## adsorbed CH$_{4}$ on Rh(111) with preadsorbed CH$_{3}$ at 7.9 per nm², slab area 1.01 × 10⁻¹⁴ cm² per cell
r²SCAN+rVV10//rev-vdW-DF2 results
remark: the same calculation in rev-vdW-DF2 missed its lab check on clean surfaces; the search may have missed a lower arrangement of the layer; the slab's lower magnetic state isn't used
surface binding energy of the adsorbate, E$_{b}$ (negative if bound): -0.13 eV
change in E$_{ads}$ with respect to the pristine surface (positive = less strongly bound): 0.08 eV

## phenol adsorbed on bare NiSi(010), in the setting Pnma, whose b is the shortest axis, 0.89 intact molecules per nm²
rev-vdW-DF2 results
remark: not checked against measurements; may include a relaxation of the slab itself; the thin slab distorts; the surface is metastable, as it has a lower form
adsorption energy, negative when adsorption is favourable: -1.40 eV

## Ir(acac)3 adsorbed on Ir(111) precovered with 3.7 NH per nm², 1.61 nm² cell, acac: acetylacetonate
optB88-vdW//rev-vdW-DF2 results
remark: the same calculation in rev-vdW-DF2 missed its lab check on clean surfaces; the search may have missed a lower arrangement of the layer
surface binding energy of the adsorbate, E$_{b}$ (negative if bound): -1.48 eV

## N$_{2}$O/amorphous SiO$_{2}$ adsorption system, dried surface with strained, exposed silicon and 1.4 free OH per nm², 0.69 intact molecules per nm²
RPBE-D3//r²SCAN+rVV10 results
remark: the same calculation in r2SCAN+rVV10 missed its lab check; one small patch, and a learned potential made the glass; the surface is metastable, as it has a lower form
adsorption energy, negative when adsorption is favourable: -0.19 eV

## OsCp2 adsorbed on bare Cu(111), 1.14 intact molecules per nm²
r²SCAN+rVV10 results
remark: this method missed its lab check
adsorption energy, negative when adsorption is favourable: -0.77 eV

## adsorbed CH$_{4}$ on β-Si$_{3}$N$_{4}$(0001) terminated with 6.0 F plus 6.0 NH per nm², 0.67 intact molecules per nm²
rev-vdW-DF2//r²SCAN+rVV10 results
remark: not checked against measurements
adsorption energy, negative when adsorption is favourable: -0.14 eV

## AlMe2Cl adsorbed on fluorinated rutile GeO2(110), with 5.6 terminal F and 5.6 bridging F per nm², 0.93 intact molecules per nm²
rev-vdW-DF2//r²SCAN+rVV10 results
remark: not checked against measurements; the gap nearly closes, so it's sensitive to the cell and method; depends on the slab's thickness; counts from the monomer, though the vapour can be largely dimers; at best metastable, as a reacted form is lower in r2SCAN+rVV10
adsorption energy, negative when adsorption is favourable: -0.90 eV

## EtCOOH adsorbed on bare RuO2(110), 0.85 intact molecules per nm²
vdW-DF2 results
remark: the same calculation in r2SCAN+rVV10 missed its lab check; at best metastable, as a reacted form is lower in r2SCAN+rVV10
adsorption energy, negative when adsorption is favourable: -1.50 eV

## acetic acid adsorbed on clean W(110), 0.88 intact molecules per nm²
vdW-DF2 results
remark: the same calculation in r2SCAN+rVV10 missed its lab check; at best metastable, as a reacted form is lower in r2SCAN+rVV10
adsorption energy, negative when adsorption is favourable: -1.26 eV

## MoO$_{2}$F$_{2}$/Mo(110)
RPBE//rev-vdW-DF2 results
remark: the same calculation in rev-vdW-DF2 missed its lab check
surface binding energy of the adsorbate, E$_{b}$ (negative if bound): -2.51 eV
energy of formation from Mo(s), HF(g), H$_{2}$O(g) and H$_{2}$(g): -3.23 eV

## MoO2Cl2 adsorbed on fluorinated β-Ga2O3(010), with 2.9 terminal F and 8.7 bridging F per nm², coverage 0.73 per nm², intact
ωB97M-V//r²SCAN+rVV10 results
remark: not checked against measurements; the surface is metastable, as it has a lower form
adsorption energy, negative when adsorption is favourable: -1.62 eV

## SiH$_{4}$ on CH$_{3}$CH(CH$_{3}$)O-covered C54 TiSi$_{2}$(111) (Si-terminated, initially 4.4 CH$_{3}$CH(CH$_{3}$)O/nm²), slab area 1.36 × 10⁻¹⁴ cm² per cell
r²SCAN+rVV10//rev-vdW-DF2 results
remark: the same calculation in rev-vdW-DF2 missed its lab check on clean surfaces; the surface itself rearranges; the layer rearranges into a lower form than its reference; an adsorbed state may be short-lived; it may split as it lands; the search may have missed a lower arrangement of the layer
surface binding energy of the adsorbate, E$_{b}$ (negative if bound): -0.15 eV

## Ni(CO)$_{4}$ adsorbed on the CO-precovered (6.4 nm⁻²), Al/Ni-terminated NiAl(110) surface, slab area 0.94 × 10⁻¹⁴ cm² per cell
r²SCAN+rVV10//rev-vdW-DF2 results
remark: the same calculation in rev-vdW-DF2 missed its lab check on clean surfaces
surface binding energy of the adsorbate, E$_{b}$ (negative if bound): -0.42 eV

## atomic Cl adsorbed on bare TiN(100), coverage 0.86 per nm²
RPBE results
remark: the same calculation in r2SCAN+rVV10 missed its lab check
adsorption energy, negative when adsorption is favourable: -3.62 eV
adsorption energy relative to ½ Cl$_{2}$: -2.32 eV

## C$_{2}$H$_{2}$ adsorbed on the Si-terminated TaSi$_{2}$(10$\bar{1}$2) surface
rev-vdW-DF2 results
remark: this method missed its lab check
surface binding energy of the adsorbate, E$_{b}$ (negative if bound): -2.63 eV
ΔE$_{form}$ (ref. CH$_{4}$(g) and H$_{2}$(g)): 1.87 eV

## SiH2(NMe2)2 adsorbed on fluorinated α-Al2O3(0001), with 15.3 bridging F per nm², 0.73 intact molecules per nm²
rev-vdW-DF2//r²SCAN+rVV10 results
remark: not checked against measurements
adsorption energy, negative when adsorption is favourable: -0.35 eV

## Ru(C2H5)Cp(CO)2 adsorbed on Ru(0001) precovered with 7.5 NH per nm², 1.59 nm² cell
r²SCAN+rVV10//rev-vdW-DF2 results
remark: the same calculation in rev-vdW-DF2 missed its lab check on clean surfaces
surface binding energy of the adsorbate, E$_{b}$ (negative if bound): -2.43 eV
change in E$_{ads}$ with respect to the pristine surface (positive = less strongly bound): 0.89 eV

## HCOOH on fluorinated wurtzite ZnO(10$\bar{1}$0), surface F density 11.9 × 10¹⁴ cm⁻², 0.75 intact molecules per nm²
ωB97M-V//r²SCAN+rVV10 results
remark: not checked against measurements; the surface is metastable, as it has a lower form; at best metastable, as a reacted form is lower in r2SCAN+rVV10
adsorption energy, negative when adsorption is favourable: -1.14 eV

## atomic Cl adsorbed on Al-terminated θ-CuAl2(001) precovered with 3.4 CH3CH(CH2)CH3 per nm², slab area 1.46 × 10⁻¹⁴ cm² per cell
RPBE//rev-vdW-DF2 results
remark: the same calculation in rev-vdW-DF2 missed its lab check on clean surfaces; the surface itself rearranges
surface binding energy of the adsorbate, E$_{b}$ (negative if bound): -3.17 eV
change in E$_{ads}$ with respect to the pristine surface (positive = less strongly bound): 0.41 eV

## CH$_{3}$OH on Al-terminated γ-TiAl(110)
rev-vdW-DF2 results
remark: this method missed its lab check
surface binding energy of the adsorbate, E$_{b}$ (negative if bound): -0.71 eV
E$_{f}$ [CH$_{4}$(g)/H$_{2}$O(g)/H$_{2}$(g) reference]: 0.46 eV

## SiPh(OMe)3 adsorbed on hydroxylated monoclinic HfO2(-111), with 2.3 terminal OH and 2.3 bridging OH per nm², coverage 0.76 per nm², intact
ωB97M-V//r²SCAN+rVV10 results
remark: not checked against measurements
adsorption energy, negative when adsorption is favourable: -2.49 eV

## Hf(NEtMe)4 adsorbed on fluorinated monoclinic ZrO2(-111), with 18.0 F per nm², 0.75 intact molecules per nm²
r²SCAN+rVV10 results
remark: not checked against measurements; partly dissociated, with a bond stretched by over 18%; the surface is metastable, as it has a lower form; a bond of the surface opens
adsorption energy, negative when adsorption is favourable: -1.61 eV

## C$_{2}$H$_{6}$/Ge(100)-(2×1)-H (one H bonded to each dimer atom), 0.78 intact molecules per nm²
RPBE-D3//r²SCAN+rVV10 results
remark: not checked against measurements
adsorption energy, negative when adsorption is favourable: -0.19 eV

## SiHI$_{3}$ surface species on an MoSi$_{2}$(112) slab (tetragonal, Si-terminated)
rev-vdW-DF2 results
remark: this method missed its lab check; a pose with a barely broken bond is lower; some starts fell apart, so it may be short-lived
surface binding energy of the adsorbate, E$_{b}$ (negative if bound): -0.77 eV
E$_{f}$ [HI(g)/SiH$_{4}$(g)/H$_{2}$(g) reference]: -2.79 eV

## CO at the mono-H-terminated Si(111) surface, one H per topmost Si, 0.87 intact molecules per nm²
r²SCAN+rVV10 results
remark: not checked against measurements
adsorption energy, negative when adsorption is favourable: -0.07 eV

## CO adsorbed on a free monolayer of MoS2, with one top S in 16 missing, coverage 0.72 per nm², intact
r²SCAN+rVV10 results
remark: not checked against measurements; not fully relaxed
adsorption energy, negative when adsorption is favourable: -1.18 eV

## GaEt3 adsorbed on a free sheet of graphene, 0.77 intact molecules per nm²
rev-vdW-DF2//r²SCAN+rVV10 results
remark: not checked against measurements
adsorption energy, negative when adsorption is favourable: -0.67 eV

## (benzene)(1,3-cyclohexadiene)ruthenium adsorbed on bare monoclinic WO3(001), 0.92 intact molecules per nm²
RPBE-D3//r²SCAN+rVV10 results
remark: not checked against measurements; the gap nearly closes, so it's sensitive to the cell and method
adsorption energy, negative when adsorption is favourable: -1.25 eV

## Co(EtCp)2 adsorbed on Co(0001)
RPBE//rev-vdW-DF2 results
remark: the same calculation in rev-vdW-DF2 missed its lab check
surface binding energy of the adsorbate, E$_{b}$ (negative if bound): 0.29 eV
ΔE$_{f}$ (vs. Co(s), CH$_{4}$(g), H$_{2}$(g)): 16.85 eV

## SiF$_{3}$I adsorbed on the Si-terminated CoSi$_{2}$(111) surface
RPBE//rev-vdW-DF2 results
remark: the same calculation in rev-vdW-DF2 missed its lab check
surface binding energy of the adsorbate, E$_{b}$ (negative if bound): 0.15 eV
formation energy w.r.t. HF(g) + SiH$_{4}$(g) + HI(g) + H$_{2}$(g): -3.83 eV

## OH adsorbed on hydroxylated bixbyite In2O3(111), with 3.4 bridging OH per nm², 0.56 intact molecules per nm²
HSE06-D3//r²SCAN+rVV10 results
remark: not checked against measurements; a bond of the surface opens
adsorption energy, negative when adsorption is favourable: -0.99 eV

## atomic Cl adsorbed on Al/Sc-terminated Al3Sc(111) precovered with 13.8 Al per nm², 1.16 nm² cell
optB88-vdW//rev-vdW-DF2 results
remark: the same calculation in rev-vdW-DF2 missed its lab check on clean surfaces
surface binding energy of the adsorbate, E$_{b}$ (negative if bound): -3.66 eV
change in E$_{ads}$ with respect to the pristine surface (positive = less strongly bound): 0.36 eV